Within HSE06, VLuNO [P4/mmm] is found to have a calculated band gap of 2.0 eV.

ZrV2N (zirconium vanadium nitride) [Cmmm] (at a pressure of 15 GPa) was studied in WC, where its calculated band gap equals 0.0 eV.